First-principles data

Compound; Symmetry; Case; Functional; Remark; Result
Ba₂VPO₇; Cm; -; HSE06; -; "calculated largest Eg near the Fermi energy 5.046 eV; calculated gap between the highest occupied and lowest unoccupied levels 5.046 eV"
In₄Se₃S; -; point defect As_Se (site 3 of 3) in a sheet, 1 in 12; LDA; doubtful: it includes the strain energy of another functional's geometry; ΔE_sub 1.92 eV
indium niobate; P2/c; point defect Ag_Nb, 1 in 4; HSE06; doubtful: it includes the strain energy of another functional's geometry; ΔE_sub 13.86 eV
Ga₅AlP₅As; P1; point defect Si_P (site 5 of 5), 1 in 10; r²SCAN; -; ΔE_sub 1.63 eV
TiSiC₂; P4̄m2; -; MACE-MPA-0 (machine-learned potential); -; atomic volume 11.8 Å³ per atom
Ti₄WRu₃; P4/mmm; -; r2SCAN+rVV10; -; density of states within about 0.4 eV of the Fermi energy 0.511 states/eV per atom
calcium zirconium oxide; -; (010) thin film, about 10 Å thick (on the ordered crystal's own axes), with Mg for the outermost Ca; HSE06; -; conduction band minimum below the vacuum level 1.97 eV
Pt₃Au; Pmmm; -; PBEsol; -; atomic volume 15.5 Å³ per atom